formula & case & theory & remark & result \\
\hline
Si(100)-(2×1), with one H on each dimer atom, after adding 2.5 HCl per nm² & one impact of a neutral 25 eV Ar atom, incident along the normal, on a line that passes 0.89 Å from H 0.8 Å below the top and 0.40 Å from Si 2.1 Å below the top, slab at 0 K, depths below the host's highest atom, negative above it & r²SCAN molecular dynamics & one trajectory, not a mean & potential energy gained by the system at time 35.1 fs 11.12 eV; potential energy gained by the system at time 56.8 fs 8.62 eV; potential energy gained by the system at time 131.9 fs 18.61 eV; potential energy gained by the system at time 209.3 fs 14.48 eV; potential energy gained by the system at time 296.5 fs 13.76 eV; potential energy gained by the system at time 353.7 fs 11.97 eV \\
β-Si$_{3}$N$_{4}$(0001) with OH and NH coverages of 6.0 and 6.0 nm⁻² & recoil ejection of H from the surface, 5.403 eV H recoil perpendicular to and away from the surface, site 0.69 Å below the outermost atom, 1 H–N surface bond, cell area 1.50 nm², 0 K, one run & r²SCAN molecular dynamics & - & potential energy gained by the system at time 38.53 fs 4.83 eV \\
fluorinated m-HfO$_{2}$ (001) bearing 7.6 bridge-bonded F per nm² & recoil ejection of HfF2 from the surface, HfF$_{2}$ (bridging ligands included) given a 15.49 eV kick normal to and out of the surface, 4 Hf-O and 2 F-Hf bonds to the surface, Hf lying 1.13 Å below the top atom, 1.06 nm² lateral cell, 0 K, one MD run & r²SCAN molecular dynamics & may be off, as the trajectory didn't conserve energy well & potential energy gained by the system at time 171.31 fs 10.55 eV; potential energy gained by the system at time 219.21 fs 11.07 eV; potential energy gained by the system at time 284.89 fs 10.72 eV \\
initially adsorbate-free Cu(111) slab with O added at an areal density of 9.1 nm⁻² & recoil ejection of CuO from the surface, outward-normal kick to the whole CuO group incl. shared ligands, 6 Cu-Cu, 1 Cu-O and 2 O-Cu bonds to the surface, Cu 0.75 Å below the highest atom, 0.66 nm² cell, 0 K, single trajectory at 11.09 eV recoil & r²SCAN molecular dynamics & may be off, as the trajectory didn't conserve energy well & potential energy gained by the system at time 106.34 fs 8.20 eV; potential energy gained by the system at time 128.87 fs 8.48 eV \\